Benchmark for LuAlO3 (Pnma)

Lattice thermal conductivity at 300 K
- calculated, Boltzmann equation in PET-MAD, on a structure that the potential relaxed and DFT didn't, by the Boltzmann equation in a learned potential: 10.34 W/(m K)
- measured: 11 W/(m K) (thermal conductivity, perovskite, single crystal, 298 K, undoped, approximate average of literature data)